{"formula": "Sr₂ZrTiO₆", "sg": "Amm2, no. 38", "case": "initial space group Cm", "xc": "MACE-MPA-0 (machine-learned potential)", "volume [Å³ per atom]": 13.8}
{"formula": "TaNbN2", "sg": "P4/mmm", "xc": "PBEsol", "volume [Å³ per atom]": 10.5}
{"formula": "MnFePt₆", "sg": "P4/mmm, no. 123", "xc": "PET-OMat-S (machine-learned potential)", "shear modulus (Hill average) [GPa]": 77.44, "Young's modulus (Hill average) [GPa]": 205.1, "elastic constant C11 [GPa]": 263.2, "elastic constant C12 [GPa]": 160.8, "elastic constant C13 [GPa]": 159.5, "elastic constant C33 [GPa]": 261.5}
{"formula": "ordered WS₀.₅Se₁.₅", "case": "freestanding sheet", "xc": "PBEsol", "remark": "doubtful", "ionization energy [eV]": 5.41}
{"formula": "Co₂Ag₃Al", "sg": "P2/m, no. 10", "case": "with the lattice vectors of Co₂Ag₃Cu", "xc": "PBE", "density of states within about 0.2 eV of the Fermi level [states/eV per atom]": 0.875, "spin polarisation near the Fermi level [%]": -64.11, "largest spin moment on one atom [μB]": 1.506}
{"formula": "Li₃CuO₃", "sg": "P4₂/mnm, no. 136", "case": "(001) plane strained biaxially by -1.5%", "xc": "PBE", "energy relative to the unstrained cell [meV/atom]": 2.057, "mean in-plane stress, positive in tension [GPa]": -1.902}
{"formula": "Lu₃Co₆Ni₂Ga", "sg": "P6₃/mmc, no. 194", "xc": "PBE", "lattice constant a [Å]": 4.932, "lattice constant c [Å]": 16.25}
{"formula": "α-tin monoxide", "case": "input structure: Cmce, No. 64", "xc": "LDA", "bulk modulus [GPa]": 46, "observed": "bulk modulus 35 GPa"}
{"formula": "HfGe₂SiO₈", "sg": "Pmmm, no. 47", "xc": "HSE06", "theoretical band gap [eV]": 3.12}
{"formula": "LiMg₆InO₈", "sg": "P4/mmm, no. 123", "case": "(110) plane strained biaxially by +1.5%", "xc": "PBE", "strain normal to the (110) plane [%]": -0.660}
{"formula": "Ga2AlP3", "sg": "I-4m2", "xc": "PBEsol", "transverse speed of sound in a polycrystal [km/s]": 3.766, "elastic Debye temperature [K]": 457.0}
{"formula": "Co₂ZrSi₂", "sg": "I4/mmm, no. 139", "case": "(110) plane strained biaxially by -1%", "xc": "PBE", "volume [Å³ per atom]": 13.4}
{"formula": "Rb₂Sn₂O₅", "sg": "P4/mmm, no. 123", "xc": "optB88-vdW", "volume [Å³ per atom]": 17.1}
{"formula": "WMo₂Si₆", "sg": "C222, no. 21", "case": "(001) plane strained biaxially by -4.5%", "xc": "LAK", "theoretical smallest direct gap [eV]": 0.776}
{"formula": "Ag₃SBr (silver sulfide bromide)", "sg": "R3, no. 146", "xc": "LDA", "electron effective mass [electron masses]": 0.24}
{"formula": "WMoS₂Se₂", "sg": "P-6m2, no. 187", "xc": "rev-vdW-DF2", "formation energy [eV per atom]": -0.81}
{"formula": "Si₅C", "sg": "I-4m2, no. 119", "case": "uniaxial [001] strain of -2%", "xc": "Tersoff (force field)", "remark": "doubtful: it relaxed to a cell whose proportions differ from the given one's by over 8%", "energy relative to the unstrained cell [meV/atom]": 2.344, "uniaxial stress, positive in tension [GPa]": -2.292}
{"formula": "CuCl₂ (copper(II) chloride)", "case": "freestanding sheet, uniaxially strained in-plane by +3%, normal to a shortest lattice vector, remaining dimensions unchanged", "xc": "r²SCAN", "largest spin moment on one atom [μB]": 0.543}
{"formula": "ordered ZnS₀.₅Se₀.₅", "sg": "Cm, no. 8", "xc": "GLLB-SC", "theoretical band gap [eV]": 2.67}
{"formula": "NbSe₂ (niobium diselenide)", "case": "freestanding sheet, uniaxially strained in-plane by +1.5%, normal to a shortest lattice vector, remaining dimensions unchanged", "xc": "GFN1-xTB (tight binding)", "lowest optical phonon at the zone centre (negative if imaginary) [cm⁻¹]": 108.8}
{"formula": "CoZnTe2", "sg": "P-3m1", "case": "+0.75% uniaxial strain along [11-20]", "xc": "AM05", "volume [Å³ per atom]": 19.6}
{"formula": "YInN₂", "sg": "Cm, no. 8", "xc": "PBEsol", "remark": "doubtful", "hole mass (harmonic mean over directions) [m_e]": 0.779}
{"formula": "Pb2SnTiO6", "sg": "I4mm", "xc": "MACE-MPA-0 (machine-learned potential)", "volume [Å³ per atom]": 13.5}
{"formula": "SrBa₂F₆", "sg": "P-3m1, no. 164", "xc": "PBEsol", "volume [Å³ per atom]": 18.1}